Calculated properties

We ran AM05 on PtAg$_3$Cu$_4$ (Pmm2) (biaxially strained by +0.75% in the (010) plane) and found that its D(E) averaged from about 0.2 eV below to about 0.2 eV above E$_F$ is 0.245 states/eV per atom.
We ran r2SCAN on Ni$_2$AgSn$_4$ (R$\bar{3}$m) (remark: doubtful: two programs disagree under PBEsol) and found that its lattice constant c is 26.76 Å.
When Ba$_2$Ag$_4$In$_3$Ga (P$\bar{4}$m2) (ε_[110] = +0.5%, uniaxial) is calculated with r2SCAN, the average strain perpendicular to the loading direction is -0.206 %.
When LaInHgSe$_3$ (Cmcm) is calculated with PBEsol, the formation energy per atom is -0.92 eV atom⁻¹.